## HoIrIn (P-62m), (0001) surface, ending in Ir2In3 over Ho3Ir and, on the other side, ending in Ho3Ir over Ir2In3
r²SCAN results
mean surface energy γ: 1.42 J/m^2
average isotropic surface stress (positive = tensile): 0.8 N/m

## GePtSr (111) surface (P213, no. 198), 3 Sr termination above 3 Pt and, on the other side, 3 Ge termination above Pt
r²SCAN results
mean surface energy γ: 1.11 J/m^2
average isotropic surface stress (positive = tensile): 0.4 N/m